Calculations on gaseous ZrCl4(OMe2)⁻ (doublet, anion of: tetrachloro(dimethyl ether)zirconium) with ωB97X-D3(BJ) yield a shortest center-to-ligand Zr-Cl distance of 2.452 Å, a longest Zr(center)–Cl(ligand) distance of 2.457 Å, a d(Zr–O) of 2.407 Å, a min ∠Cl-Zr-Cl of 94 °, a θ_max(Cl–Zr–Cl) of 124 ° and a smallest angle between Zr–Cl and Zr–O bonds at the same Zr atom of 79 °.

With PBE0-D3(BJ), we obtain for gaseous [ZrCl4]2 a shortest Zr-Cl distance, centre to ligand of 2.314 Å, a longest Zr–Cl coordination distance at the Zr center of 2.680 Å, a q(Zr) of the central atom, IAO of 1.24 e, a Q_Bader of the central Zr of 2.39 e and a M–M distance, where M is the central atom of 4.050 Å.

With ωB97X-D3(BJ), we obtain for gaseous ZrCl3(NC4H8) (name: trichloro(pyrrolidino)zirconium) a shortest center-to-ligand Zr-Cl distance of 2.338 Å, a longest Zr(center)–Cl(ligand) distance of 2.353 Å, a d(Zr–N) of 1.961 Å, a min ∠Cl-Zr-Cl of 110 °, a θ_max(Cl–Zr–Cl) of 114 ° and a smallest angle between Zr–Cl and Zr–N bonds at the same Zr atom of 106 °.

With PBE0-D3(BJ), we obtain for gaseous ZrCl3(iPr-amd) (iPr-amd: N,N'-diisopropylacetamidinato) a shortest Zr-Cl distance, centre to ligand of 2.339 Å, a longest Zr–Cl coordination distance at the Zr center of 2.379 Å, a shortest Zr-N distance, centre to ligand of 2.177 Å, a longest Zr–N coordination distance at the Zr center of 2.193 Å, a q(Zr) of the central atom, IAO of 1.36 e and a Q_Bader of the central Zr of 2.45 e.